First-principles data

compound, space group, case, functional, remark, result, observed
ZnAg5Sr, "I-4m2, No. 119", -, r2SCAN, -, ΔEf -0.14 eV per atom, -
FeSi-type RuSi, -, "(111) biaxial strain, ε = -3%", r2SCAN, -, lowest optical phonon frequency at Γ (imaginary shown as negative) 169.9 cm-1, -
AgYLaCa, "P4mm, No. 99", -, LDA, -, ΔEf -0.14 eV per atom, -
GaIn2NSb2, "P3m1, No. 156", "+3% biaxial strain in (11-20), no Poisson relaxation", HSEsol, -, density of states N(E) averaged over approximately EF ± 0.2 eV 0.136 states/eV per atom, -
Ba2ZrTiS6, Fm-3m, -, LDA, -, mean atomic volume 22.5 Å³ per atom, -
Sr4OSe3, "Pmmm, No. 47", -, r2SCAN+D3(BJ), -, ΔEf -2.40 eV per atom, -
Mg5Pd, P-62m, -, HSE03, -, density of states N(E) averaged over approximately EF ± 0.2 eV 0.336 states/eV per atom, -
CaZn3SSe3, P3m1, -, PBEsol, -, "computed direct gap Eg,dir 1.416 eV", -
Nb3Ta4, "P6/mmm, No. 191", "(0001) biaxial strain, ε = -2.4%", r2SCAN-L, -, density of states N(E) averaged over approximately EF ± 0.2 eV 0.851 states/eV per atom; E_strained − E_unstrained 21.95 meV/atom; mean biaxial stress (tension positive) -8.541 GPa, -
Cu3Ni, "Pm-3m, No. 221", fixed NiPt3 cell, HSE12s, doubtful; without LO-TO splitting, top zone-centre optical mode 151 cm-1, -
Al3InN2P2, "Cm, No. 8", -, PBEsol, -, density of states N(E) averaged over approximately EF ± 0.2 eV 0.063 states/eV per atom; polycrystalline shear modulus in the Voigt-Reuss-Hill approximation 45.46 GPa; VRH Young's modulus 119.0 GPa; polycrystalline Poisson's ratio ν (Hill average) 0.309; calculated Vickers hardness (empirical relation) 6.865 GPa; longitudinal sound velocity vl (polycrystalline) 6.606 km/s, -
Mg6ZrO8, Fm-3m, -, r2SCAN, doubtful, harmonic mean of the directional hole effective masses 2.050 m0, -
Ge2MoSiO6, "R3, No. 146", -, LDA, doubtful: it includes the strain energy of another functional's geometry, ΔEf -1.99 eV per atom, -
Pt3Mo, "I4/mmm, No. 139", -, PBEsol, without LO-TO splitting, top zone-centre optical mode 185 cm-1, -
post-perovskite MgSiO3, -, [010] axis strained uniaxially by +1%, r2SCAN, -, computed VBM–CBM gap 5.93 eV, "unstrained MgSiO3 (enstatite, Pbca): band gap 8.8 eV (300 K, normal-incidence specular reflectance)"
NbTiHfN3, "I4mm, No. 107", -, PBEsol, -, density of states N(E) averaged over approximately EF ± 0.2 eV 0.377 states/eV per atom; polycrystalline shear modulus in the Voigt-Reuss-Hill approximation 161.9 GPa; VRH Young's modulus 408.6 GPa; single-crystal elastic constant C11 524.4 GPa; single-crystal elastic constant C12 266.2 GPa; single-crystal elastic constant C13 112.8 GPa, -